Calculated properties

ordered Zr0.25Ti0.75Si0.875Ge0.125 (Cm), point defect Va_Si^{0} (site 3 of 5), 32-atom cell, from the pure elements; PET-OMat-S (machine-learned potential); formation enthalpy: 2.36 eV
Ti4CuAl (P4/mmm), neutral Cu-on-Ti antisite (next to 4 Al and 8 Ti), 24-atom cell, from the pure elements; DFT (r2SCAN); formation enthalpy: 0.54 eV
Li4CuNCl2 (Immm); HISS; calculated bandgap: 2.80 eV
MnCoPtGa, (110) film, about 8 Å thick; DFT (PBEsol); WF: 4.82 eV